crystal; symmetry; method; result
SrY5Te6; C2/m, no. 12; r²SCAN+rVV10; "⟨V_Bader⟩(Sr) 19.0 Å³; ⟨V_Bader⟩(Y) 17.6 Å³; ⟨V_Bader⟩(Te) 42.0 Å³"
Hf3Zr3Sn2; Pmmm, no. 47; r2SCAN meta-GGA; "ε2^inter(0.5 eV) 71; ε2^inter(0.75 eV) 53; ε2^inter(1 eV) 44; ε2^inter(1.25 eV) 37; ε2^inter(1.5 eV) 30; ε2^inter(2 eV) 12"
Ca2Ir12P7; P-3; r2SCAN meta-GGA; "electric field gradient (EFG) Vzz at calcium nuclei -0.05 ×10²¹ V/m²; Ca-site field-gradient asymmetry parameter 0.00; Ca quadrupolar coupling constant CQ (absolute value) 0.052 MHz; highest-frequency Ca NQR line 0.011 MHz"
KGdCuO3; C2/m, no. 12; r²SCAN+U; calculated VBM–CBM gap 1.9 eV
Sr2MgTaO6; Fm-3m; r2SCAN meta-GGA; "shortest Ta–O bond length 1.97 Å; shortest Mg–O bond length 2.03 Å; shortest Sr–O bond length 2.83 Å"
Sc6Si2SbSe3; C2/m, no. 12; r2SCAN meta-GGA; Fermi-level DOS including spin-orbit effects 0.22 per eV per atom
Sc2Au4ZnIn; R-3m, no. 166; r2SCAN meta-GGA; "shortest Au–Zn bond length 2.74 Å; shortest Sc–Au bond length 2.79 Å; shortest Au–In bond length 2.92 Å"
Tl2UBr6; P-1, no. 2; r²SCAN+rVV10; "⟨V_Bader⟩(Tl) 33.2 Å³; ⟨V_Bader⟩(U) 19.7 Å³; ⟨V_Bader⟩(Br) 36.7 Å³"
Hf2Pd6Au; C2/m, no. 12; r2SCAN meta-GGA; cell volume per atom 16 Å³/atom
Pm2Br5; P2_1/m, no. 11; r²SCAN+rVV10; "electron effective mass along [010] 0.85 mₑ; electron effective mass at 28° from [10−1] 3.7 mₑ; effective mass of electrons in the [101] direction 5.1 mₑ"
RaCdOSe; P6_3mc, no. 186; r²SCAN+rVV10; electron effective mass m* 0.20 mₑ
NaGeSbO5; C2/c, no. 15; r2SCAN meta-GGA; "Ge quadrupolar coupling constant CQ (absolute value) 11.4 MHz; highest-frequency Ge NQR line 1.88 MHz; electric field gradient (EFG) Vzz at antimony nuclei -7.53 ×10²¹ V/m²; Sb-site field-gradient asymmetry parameter 0.56; Sb quadrupolar coupling constant CQ (absolute value) 98.8 MHz; highest-frequency Sb NQR line 28.1 MHz"